Simulation summary

- distorted, bare (100) slab of cubic TaN, surface Ta atom (bonded to 5 N, and to N of the adsorbate; 0.5 Å below the adsorbate-free surface's top heavy atom; one of 2 alike) beside intact adsorbed NH2, surface concentration Γ = 0.65 nm⁻²: r2SCAN on r2SCAN+rVV10 geometries (remark: the thin slab distorts; the surface is metastable, as it has a lower form) ground-state Bader charge of Ta 1.86 e, net Bader charge of the core-ionized tantalum atom, core-hole charge included 1.38 e